Calculated properties

- rhombohedral Li4LaP2 in No. 166, (10-17) face: DFT (r2SCAN) WF 3.2 eV
- monoclinic GaSe2 in No. 14: r2SCAN+rVV10 bulk modulus K 20 GPa
- La2PtGe3 in P-3m1, (11-21) surface: DFT (r2SCAN) surface energy per unit area 1.1 J/m2
- wurtzite-derived Mg2SbN3: hybrid DFT (HSE06) calculated smallest valence-to-conduction band separation at the same k-point 2.70 eV, calculated band gap including spin-orbit coupling 2.70 eV
- rock-salt BaS: AFQMC on cohesion (against r2SCAN+rVV10) AFQMC correction to the cohesive energy -0.20 eV per atom
- monoclinic Li5Cu2Fe5O12 in No. 5: DFT (r2SCAN) crystal density 4.76 g cm⁻³, cohesive energy per atom 4.72 eV per atom
- tetragonal V4Zn in No. 139, (103) face: DFT (r2SCAN) WF 3.9 eV
- anti-K2NiF4-type Ca4Bi2O: r2SCAN+rVV10 calculated band gap Eg 1.1 eV
- KNa3WO5 in C2/m: DFT (r2SCAN) ΔHf -2.2 eV per atom
- monoclinic Sr3Si2As4 in No. 15: diffusion Monte Carlo on cohesion (with LDA's fixed nodes) diffusion Monte Carlo cohesive energy 3.84 eV per atom
- tetragonal Pd3Ge in No. 140: DFT (r2SCAN) ΔHf -0.4 eV per atom
- Ba2(CN2)Cl2 in C2/m: DFT (r2SCAN) ΔHf -1.8 eV per atom
- monoclinic ZrNF in No. 14: DFT (r2SCAN) bulk modulus K 162 GPa
- tetragonal Cu4MnSe4 in No. 121: DFT (r2SCAN) average volume per atom 19 Å3/atom
- tetragonal Ba4SbAsO in No. 107: hybrid DFT (HSE06) calculated smallest valence-to-conduction band separation at the same k-point 1.23 eV
- rock-salt CsF in No. 225, spin polarisation off: DFT (r2SCAN) shear modulus G 10.7 GPa, elastic modulus (E) 28.2 GPa [observed: CsF (NaCl structure, Fm-3m): shear modulus 9.61 GPa (polycrystal, 298 K, Voigt-Reuss-Hill average of single-crystal constants, from single-crystal elastic constants), Young's modulus 25.41 GPa (polycrystal, 298 K, Voigt-Reuss-Hill average of single-crystal constants, from single-crystal elastic constants)]
- cubic Mn6FeGaN2 in No. 225: DFT (r2SCAN) largest local moment 3.03 Bohr magnetons, magnetisation μ0M 0.00 T, modulus of the electron spin polarization P(EF) 0.00 %, min(E_non-FM) − EFM -10 meV per magnetic atom
- Al3BC3 in P63/mmc, (21-30) surface: DFT (r2SCAN) surface energy per unit area 1.9 J/m2
- orthorhombic Mo3Mn3B8 in No. 25, (111) face: DFT (r2SCAN) surface energy per unit area 2.2 J/m2
- Ba2CaO3 in Fddd: DFT (r2SCAN) average volume per atom 19 Å3/atom
- cubic La3SbI3 in No. 214: r2SCAN+rVV10 ΔHf -1.5 eV per atom
- trigonal Fe4CoAl in No. 156, (10-12) face: DFT (r2SCAN) surface energy per unit area 2.5 J/m2
- Zn2SeS in P-4m2: DFT (r2SCAN) total magnetic moment per atom 0.0 μB/atom
- tetragonal HfNbO4 in No. 109: DFT (r2SCAN) ΔHf -3.2 eV per atom
- cubic Ni2GeO4 in No. 227: r2SCAN+U crystal density 6.03 g cm⁻³, E_compound − E_competing phases -49 meV per atom
- perovskite LuCrO3: hybrid DFT (HSE06) average volume per atom 11 Å3/atom
- orthorhombic CsH2AsO4, (100) face: r2SCAN+rVV10 surface energy per unit area 0.4 J/m2
- tetragonal TiSn2O4 in No. 135: r2SCAN+rVV10 total magnetic moment per atom 0.0 μB/atom
- rhombohedral CaCN2 in No. 166, (01-12) face: DFT (r2SCAN) surface energy per unit area 0.5 J/m2
- GeSb4Se4 in P-3m1: optB86b-vdW ΔHf -0.2 eV per atom
- In3GaAs4 in P-43m: r2SCAN+rVV10 shear modulus G 16 GPa, elastic modulus (E) 39 GPa
- cubic Sc3VO6 in No. 206: r2SCAN+U largest local moment 1.58 Bohr magnetons, magnetisation μ0M 0.00 T, min(E_non-FM) − EFM -1 meV per magnetic atom